Computed values

formula; symmetry; system; theory; result
RbLiCuP; No. 11; -; PET-OMat-S (machine-learned potential); lowest zone-centre optic mode frequency (negative when imaginary) 44.28 cm^-1
Hf3NbZn8; No. 156; -; PET-OMat-S (machine-learned potential); lowest zone-centre optic mode frequency (negative when imaginary) 75.62 cm^-1
SrPbPCl; No. 25; -; rVV10; lowest zone-centre optic mode frequency (negative when imaginary) -32.29 cm^-1
RuCo2AlC; No. 123; -; MACE-MPA-0 (machine-learned potential); lowest zone-centre optic mode frequency (negative when imaginary) 59.94 cm^-1
NaZnF3; No. 161; -; LDA; lowest zone-centre optic mode frequency (negative when imaginary) 128.8 cm^-1
BaCu2O4; No. 88; -; MACE-MPA-0 (machine-learned potential); lowest zone-centre optic mode frequency (negative when imaginary) 99.98 cm^-1
TaIr5; C2/m; -; PBEsol; lowest zone-centre optic mode frequency (negative when imaginary) 116.5 cm^-1
Ba2GeS3; No. 15; -; LDA; "lowest zone-centre optic mode frequency (negative when imaginary) -90.48 cm^-1; average ε∞ 6.873; polarization-averaged long-wavelength refractive index 2.622"
C2H6N10O2; No. 2; under an applied pressure of 2 GPa; rVV10; lowest zone-centre optic mode frequency (negative when imaginary) 69.65 cm^-1
Rb3NiH6; No. 225; -; MACE-MPA-0 (machine-learned potential); lowest zone-centre optic mode frequency (negative when imaginary) 58.65 cm^-1
MnAu9Pt2; No. 123; -; PET-OMat-S (machine-learned potential); lowest zone-centre optic mode frequency (negative when imaginary) 36.82 cm^-1
Co8ZnInAl6; No. 69; -; MACE-MPA-0 (machine-learned potential); lowest zone-centre optic mode frequency (negative when imaginary) 91.76 cm^-1
NbIr2Cu3Al2; No. 156; -; SevenNet-0 (machine-learned potential); lowest zone-centre optic mode frequency (negative when imaginary) 50.91 cm^-1
RuPtNiAl; F-43m; -; rVV10; lowest zone-centre optic mode frequency (negative when imaginary) 131.1 cm^-1
Ti5Rh3; Im-3m; -; HSE06; lowest zone-centre optic mode frequency (negative when imaginary) 128.7 cm^-1
HfIrSi; No. 189; -; MACE-MPA-0 (machine-learned potential); lowest zone-centre optic mode frequency (negative when imaginary) 64.12 cm^-1
K2CaMn2Te4; No. 8; -; PET-OMat-S (machine-learned potential); lowest zone-centre optic mode frequency (negative when imaginary) 44.22 cm^-1
Li2PbO3; Cmc21; -; PBEsol; lowest zone-centre optic mode frequency (negative when imaginary) 65.66 cm^-1
La5OsSe4; No. 87; -; PET-OMat-S (machine-learned potential); lowest zone-centre optic mode frequency (negative when imaginary) 69.85 cm^-1
MnFePdNi9; No. 99; -; PET-OMat-S (machine-learned potential); lowest zone-centre optic mode frequency (negative when imaginary) 102.2 cm^-1
RhPt5; No. 65; -; PBEsol; lowest zone-centre optic mode frequency (negative when imaginary) 106.6 cm^-1
BiSb3P4Se4; No. 1; -; MACE-MPA-0+D3(BJ) (machine-learned potential); lowest zone-centre optic mode frequency (negative when imaginary) 29.45 cm^-1
CsRbPtC2; No. 156; -; PBEsol; lowest zone-centre optic mode frequency (negative when imaginary) 31.30 cm^-1
KIrS2; No. 194; -; PBEsol; lowest zone-centre optic mode frequency (negative when imaginary) 39.05 cm^-1
tetragonal CsO2; I4/mmm; -; optB88-vdW; lowest zone-centre optic mode frequency (negative when imaginary) 143.7 cm^-1
NbIr2; No. 191; -; MACE-MPA-0 (machine-learned potential); lowest zone-centre optic mode frequency (negative when imaginary) 99.19 cm^-1
Ir2NiSn; No. 123; -; AM05; lowest zone-centre optic mode frequency (negative when imaginary) 94.23 cm^-1
L12 TiPd3; -; under biaxial strain of +2.4% in the (111) plane; SevenNet-l3i5 (machine-learned potential); lowest zone-centre optic mode frequency (negative when imaginary) -53.30 cm^-1
YbB12; No. 225; -; r2SCAN; lowest zone-centre optic mode frequency (negative when imaginary) 51.42 cm^-1
Fe2AgMg3; No. 123; -; PBEsol; lowest zone-centre optic mode frequency (negative when imaginary) 77.89 cm^-1
Ca2ScCu4Ge3; No. 115; -; MACE-MPA-0 (machine-learned potential); lowest zone-centre optic mode frequency (negative when imaginary) 62.11 cm^-1
Ga4AlBN6; No. 156; -; PBEsol; "lowest zone-centre optic mode frequency (negative when imaginary) 76.10 cm^-1; average ε∞ 5.515; polarization-averaged long-wavelength refractive index 2.349; birefringence (ne − no) -0.018"